First-principles data

| compound | case | theory | remark | overall reaction energy per atom removed [eV] |
|---|---|---|---|---|
| F-covered monoclinic ZrO2(-111), 18.0 F atoms/nm² | reaction Zr* + 4 F* + 3 CH4(g) → Zr vacancy + ZrF(CH3)3(g) + 3 HF(g) at a top Zr atom (originally bonded to 6 F; already out on the surface, 6.4 Å from its lattice site), rebuilt surface geometry, in-plane cell area 1.33 nm² | RPBE//r2SCAN+rVV10 | r2SCAN+rVV10 missed its lab check on which materials etch; the last uptake includes an O atom's return to its site; the surface has many rebuilt forms, and lower ones may exist; the surface is metastable, as it has a lower form | 8.15 |
| CoCl2(10-14) facet | reaction Co* + 2 Cl* + H2O(g) → Co vacancy + CoCl(OH)(g) + HCl(g) at a top Co atom (originally bonded to 5 Cl), A = 1.49 nm² per surface cell | rev-vdW-DF2//r2SCAN+rVV10 | r2SCAN+rVV10 missed its lab check on which materials etch | 2.85 |